DFT results

harmonic transition-state theory on r²SCAN+rVV10//rev-vdW-DF2 predicts that the dissociation of adsorbed CH$_{2}$C(C)O into adsorbed CHC(C)O and H on Mo(110) (remark: the same calculation in rev-vdW-DF2 missed its lab check on barriers) has a log10 of the forward rate constant in s⁻¹ at 200 °C of 3.5, a log10 of the forward rate constant in s⁻¹ at 300 °C of 5.2, a log10 of the forward rate constant in s⁻¹ at 400 °C of 6.3 and a log₁₀(k_−1/s⁻¹), reverse step, per site with θ = 1 for each reacting adsorbate, T = 300 °C of 3.9.

harmonic transition-state theory on RPBE//rev-vdW-DF2 gives the reaction CH2C(O)CHCCHC* → CCHCCHCO* + CH2* on Ir(111) a log10 of the forward rate constant in s⁻¹ at 200 °C of 3.0, a log10 of the forward rate constant in s⁻¹ at 300 °C of 4.9, a log10 of the forward rate constant in s⁻¹ at 400 °C of 6.2 and a log₁₀(k_−1/s⁻¹), reverse step, per site with θ = 1 for each reacting adsorbate, T = 300 °C of 2.8.

harmonic transition-state theory on r²SCAN+rVV10//rev-vdW-DF2 predicts that the surface reaction AlH(ads) → Al(ads) + H(ads) on Rh(111) (remark: the same calculation in rev-vdW-DF2 missed its lab check on barriers; an earlier saddle may be higher; the slab's lower magnetic state isn't used) has a log10 of the forward rate constant in s⁻¹ at 200 °C of 12.4, a log10 of the forward rate constant in s⁻¹ at 300 °C of 12.5, a log10 of the forward rate constant in s⁻¹ at 400 °C of 12.6 and a log₁₀(k_−1/s⁻¹), reverse step, per site with θ = 1 for each reacting adsorbate, T = 300 °C of 10.9.

harmonic transition-state theory on optB88-vdW//rev-vdW-DF2 predicts that the AlH(CH$_{2}$CHCH$_{2}$)* fragmentation step giving AlH* + CH$_{2}$CHCH$_{2}$* on an IrAl(110) slab with an Al/Ir mixed termination (remark: the same calculation in rev-vdW-DF2 missed its lab check on barriers) has a log10 of the forward rate constant in s⁻¹ at 200 °C of 7.8, a log10 of the forward rate constant in s⁻¹ at 300 °C of 8.7, a log10 of the forward rate constant in s⁻¹ at 400 °C of 9.3 and a log₁₀(k_−1/s⁻¹), reverse step, per site with θ = 1 for each reacting adsorbate, T = 300 °C of 6.1.

harmonic transition-state theory on rev-vdW-DF2 gives the reaction Mo((CH3)3CN)(NH)* → Mo((CH3)3CN)* + NH* on Mo/N-terminated β-Mo2N(001) (remark: this method missed its lab check on barriers; the program warned about an electronic state) a log10 of the forward rate constant in s⁻¹ at 200 °C of -3.3, a log10 of the forward rate constant in s⁻¹ at 300 °C of -0.4, a log10 of the forward rate constant in s⁻¹ at 400 °C of 1.5 and a log₁₀(k_−1/s⁻¹), reverse step, per site with θ = 1 for each reacting adsorbate, T = 300 °C of 7.0.

harmonic transition-state theory on rev-vdW-DF2 predicts that RuH(PF$_{3}$)* dissociation into RuH* and PF$_{3}$* on Ru(0001) (remark: this method missed its lab check on barriers; a bond is so stretched that an adsorbate may be little more than its pieces; a ligand is bound by another atom than usual; the barrier may be far too high, as the path may not begin at the reactant's lowest pose; the path may not begin at the reactant's pose; the saddle is mainly another motion than the bond's breaking) has a log10 of the forward rate constant in s⁻¹ at 200 °C of 7.1, a log10 of the forward rate constant in s⁻¹ at 300 °C of 8.0 and a log10 of the forward rate constant in s⁻¹ at 400 °C of 8.7.

harmonic transition-state theory on optB88-vdW//rev-vdW-DF2 gives the elementary step Mo(PF$_{3}$)$_{4}$* + * → Mo(PF$_{3}$)$_{3}$* + PF$_{3}$* on tetragonal MoSi$_{2}$(112) with Si termination (remark: the same calculation in rev-vdW-DF2 missed its lab check on barriers; the surface itself rearranges) a log10 of the forward rate constant in s⁻¹ at 200 °C of 10.3, a log10 of the forward rate constant in s⁻¹ at 300 °C of 10.8 and a log10 of the forward rate constant in s⁻¹ at 400 °C of 11.3.

harmonic transition-state theory on optB88-vdW//rev-vdW-DF2 gives the AlH(CH$_{3}$)F* fragmentation step giving AlHF* + CH$_{3}$* on a RhAl(110) slab with an Al/Rh mixed termination (remark: the same calculation in rev-vdW-DF2 missed its lab check on barriers) a log10 of the forward rate constant in s⁻¹ at 200 °C of 4.1, a log10 of the forward rate constant in s⁻¹ at 300 °C of 5.6, a log10 of the forward rate constant in s⁻¹ at 400 °C of 6.6 and a log10 of the reactive sticking probability at 300 °C of 0.0.

harmonic transition-state theory on RPBE//rev-vdW-DF2 predicts that the reaction PF3* → PF2* + F* on Co/Si-terminated CoSi(100) has a log10 of the forward rate constant in s⁻¹ at 200 °C of 3.2, a log10 of the forward rate constant in s⁻¹ at 300 °C of 4.8, a log10 of the forward rate constant in s⁻¹ at 400 °C of 6.0, a log₁₀(k_−1/s⁻¹), reverse step, per site with θ = 1 for each reacting adsorbate, T = 300 °C of 7.4 and a log10 of the reactive sticking probability at 300 °C of -1.2.

harmonic transition-state theory on rev-vdW-DF2 predicts that surface decomposition of NbF$_{5}$* to NbF$_{4}$* + F* on the Si termination of NbSi$_{2}$(10$\bar{1}$2) (remark: this method missed its lab check on barriers) has a log10 of the forward rate constant in s⁻¹ at 200 °C of 12.5, a log10 of the forward rate constant in s⁻¹ at 300 °C of 12.6, a log10 of the forward rate constant in s⁻¹ at 400 °C of 12.6, a log₁₀(k_−1/s⁻¹), reverse step, per site with θ = 1 for each reacting adsorbate, T = 300 °C of 5.7 and a log10 of the reactive sticking probability at 300 °C of -0.1.

harmonic transition-state theory on RPBE//rev-vdW-DF2 gives the surface reaction SiHOCH(CH$_{2}$N(CH$_{3}$)$_{2}$)(CH$_{3}$)(ads) → SiOCH(CH$_{2}$N(CH$_{3}$)$_{2}$)(CH$_{3}$)(ads) + H(ads) on δ-Ni$_{2}$Si(100) (Ni termination, b < a < c setting) (remark: no saddle, as the path falls straight to the products) a log10 of the forward rate constant in s⁻¹ at 200 °C of 11.6, a log10 of the forward rate constant in s⁻¹ at 300 °C of 11.9, a log10 of the forward rate constant in s⁻¹ at 400 °C of 12.1 and a log₁₀(k_−1/s⁻¹), reverse step, per site with θ = 1 for each reacting adsorbate, T = 300 °C of 9.7.